Computed values

Formula & Symmetry & Functional & Remark & Result \\
\hline
SrPdCuSbAs & P4/nmm & DFT (r2SCAN) & - & mean Bader basin volume (Sr) 18.9 Å³; mean Bader basin volume (Pd) 20.4 Å³; mean Bader basin volume (Cu) 16.8 Å³; mean Bader basin volume (Sb) 30.0 Å³; mean Bader basin volume (As) 20.5 Å³ \\
monoclinic BaLaBS$_4$ & P2$_1$/m, no. 11 & DFT (r2SCAN) & - & electrons per atom (filled shells, S 3p) 4.8; band centre from the valence band top (filled shells, S 3p) -2.11 eV \\
orthorhombic AgCuSn$_2$Te$_4$ & Fmm2, no. 42 & r2SCAN+rVV10 & - & field gradient Vzz (Ag) -6.67 ×10²¹ V/m²; field gradient's asymmetry (Ag) 0.38; field gradient Vzz (Cu) -2.22 ×10²¹ V/m²; field gradient's asymmetry (Cu) 0.63; quadrupole coupling size (Cu) 11.8 MHz; highest NQR line (Cu) 6.29 MHz \\
umbite-type K$_2$TiSi$_3$O$_9$·H$_2$O & - & DFT (r2SCAN) & - & bulk modulus 57 GPa \\
monoclinic RaBi$_2$O$_4$ & C2/m, no. 12 & r2SCAN+rVV10 shifted to the HSE06 gap & - & refractive index at long wavelengths 2.16; electronic permittivity 4.66; refractive index at 589 nm 2.24; birefringence at long wavelengths 0.094; birefringence at 589 nm 0.119; Abbe number 19 \\
orthorhombic CsTm$_2$Cu$_3$Se$_5$ & Cmcm, no. 63 & DFT (r2SCAN) & 4f levels left out & gap slope with pressure -41.7 meV/GPa; calculated gap slope with log volume 2.17 eV; calculated least direct gap slope with log volume 0.21 eV; hydrostatic bulk modulus 51.9 GPa \\
ZrPt & Cmcm & DFT (r2SCAN) & - & mean Bader basin volume (Zr) 13.4 Å³; mean Bader basin volume (Pt) 24.9 Å³ \\
monoclinic SnSbF$_5$ & Cc, no. 9 & DFT (r2SCAN) & - & bulk modulus 14 GPa \\
monoclinic Hf$_2$Ni$_5$Cu$_2$ & C2/m, no. 12 & DFT (r2SCAN) & - & reflectance (450 nm) 52 %; reflectance (550 nm) 59 %; reflectance (633 nm) 62 %; reflectance (650 nm) 63 % \\
orthorhombic perovskite SrPuO$_3$ & - & r2SCAN shifted to the HSE06 gap & - & calculated onset above band gap 0.24 eV; onset of direct absorption at 10 per μm 3.15 eV; direct absorption at 589 nm 0.00 per μm; efficiency of an ideal solar cell 0.5 μm thick by direct absorption 6.5 % \\
trigonal K$_3$MgMn$_2$Cl$_9$ & P$\bar{3}$m1, no. 164 & r2SCAN+U+rVV10 shifted to the HSE06 gap & - & onset of direct absorption at 1 per μm 5.54 eV; calculated onset above band gap 0.09 eV; onset of direct absorption at 10 per μm 6.00 eV; direct absorption at 589 nm 0.00 per μm; efficiency of an ideal solar cell 0.5 μm thick by direct absorption 0.0 % \\
cubic HfTi$_7$N$_8$ & Fm$\bar{3}$m, no. 225 & DFT (r2SCAN) & - & mean Bader charge (Hf) 2.15 e; mean Bader charge (Ti) 1.82 e; mean Bader charge (N) -1.86 e \\
tetragonal Cs$_4$Np$_3$O$_{10}$ & I4/mmm, no. 139 & DFT (r2SCAN) & - & net moment 0.29 μB per atom \\
Rb5(HF2)F4·2H2O & Pccn & DFT (r2SCAN) & - & distance to the next valence band 0.00 eV \\
orthorhombic CsIn$_3$O$_5$ & Pnma, no. 62 & DFT (r2SCAN) & - & field gradient Vzz (Cs) -9.72 ×10²¹ V/m²; field gradient's asymmetry (Cs) 0.04; quadrupole coupling size (Cs) 0.806 MHz; highest NQR line (Cs) 0.173 MHz \\
monoclinic YNbO$_4$ & C2/m, no. 12 & DFT (r2SCAN) & - & electron density of states mass 1.4 m_e; effective density of conduction states at 300 K 4.3e+19 per cm³; distance to the next conduction band 0.39 eV; hole mass 11 m_e; hole density of states mass 21 m_e; effective density of valence states at 300 K 2.4e+21 per cm³ \\